Computed values

* γ-Ba4Ta2O9 (P6_3/m, no. 176): r²SCAN total (electronic + ionic) dielectric constant 17.0
* monoclinic MgCd5S6 (Cm, no. 8), -2.4% biaxial strain parallel to (010): PBEsol (remark: doubtful) total (electronic + ionic) dielectric constant 8.9
* tialite (Al2TiO5), +2% [001] uniaxial strain, lateral dimensions fixed: PBEsol total (electronic + ionic) dielectric constant 17.0
* rhombohedral Rb2BaSnI6 (R3, no. 146): r²SCAN total (electronic + ionic) dielectric constant 10.0
* orthorhombic Li2SiS3 (Cmc2_1, no. 36), 8 GPa: r2SCAN+D3(BJ) total (electronic + ionic) dielectric constant 6.3
* orthorhombic Mg2SO (Cmmm, no. 65), shear strain of +1.8% between the [010] and [100] directions: PBEsol total (electronic + ionic) dielectric constant 6.9
* orthorhombic CdZn2S2Se (C222, no. 21): PBEsol (remark: doubtful: two programs disagree under PBEsol) total (electronic + ionic) dielectric constant 19.3
* tetragonal Rb2SF4Br2 (I4/mmm, no. 139): PBEsol total (electronic + ionic) dielectric constant 14.9
* orthorhombic K2NaLiSSe (Pmm2, no. 25), -1% biaxial strain parallel to (100): r2SCAN+D3(BJ) total (electronic + ionic) dielectric constant 8.3
* monoclinic ZnCdSSe (Cm, no. 8), -0.5% biaxial strain parallel to (001): PBEsol (remark: doubtful) total (electronic + ionic) dielectric constant 9.9
* triclinic Li6Cl2I3Br (P1, no. 1): r²SCAN total (electronic + ionic) dielectric constant 5.0
* Ag2TeI4 (I4/m): PBEsol total (electronic + ionic) dielectric constant 11.6